* Li2BiSbTe4 (space group Pmma): DFT-HSE06 (remark: doubtful: the step to a band edge, which was taken from another method's bands, may not hold here) theoretical energy band gap 0.15 eV
* Y2MgGe2 (space group P4/mbm), +3% biaxial strain in the (100) plane, other dimensions held: DFT-PBEsol theoretical energy band gap 0.00 eV
* ordered Sn0.5Ge0.5Pb7 (space group P-42m): DFT-PBE theoretical energy band gap 0.00 eV
* In4TeSe2S (space group P3m1): HSE06@PBE theoretical energy band gap 0.59 eV
* ordered Sn0.25Ge0.75Te (space group Cmmm): SCAN theoretical energy band gap 0.00 eV
* ZnGeSn2N4 (space group I-4), -2.4% biaxial strain in the (001) plane, other dimensions held: DFT-PBEsol theoretical energy band gap 0.00 eV
* ordered CdS0.875Se0.125 (space group P3m1): GLLB-SC theoretical energy band gap 1.91 eV
* zirconium trichloride (ZrCl3) (space group P63/mcm), +0.8% biaxial strain in the (0001) plane: DFT (LDA) theoretical energy band gap 0.00 eV